DFT results

cubic AuZnAl [F-43m, cubic] was studied in PBEsol, where its lowest ω_opt(Γ) (< 0 if imaginary) equals 161.4 1/cm. cubic cobalt [Fm-3m, cubic] (non-spin-polarized) was studied in r2SCAN, where its density of electronic states g(E) within roughly 0.4 eV on either side of the Fermi level equals 2.029 states/eV per atom and its energy relative to the ferromagnetically initialized state equals 495.3 meV per Co atom.